First-principles data

monoclinic intermetallic Ru₂Co₄NiPt (space group #10) by LDA -> magnetic moment 0.76 μB per atom
monoclinic silver cadmium gallium oxide (AgCd₂GaO₄) (space group #10) by GGA-PBEsol -> ρ 7.871 g/cm^3, mean nearest-neighbour distance 2.144 Å, lattice parameter a 5.635 Å, b-axis lattice constant 3.085 Å, cell parameter along the c axis 5.693 Å, β angle of the conventional unit cell 96.14 °
GaAs (space group P63/mmc), at 4 GPa by GGA-PBEsol -> volume strain ε_V -4.477 %
Ru3Pt (space group Imm2) by GGA-PBEsol -> DOS within ~0.2 eV of E_F 1.060 states/eV per atom, average Fermi velocity 3.959 10⁵ m/s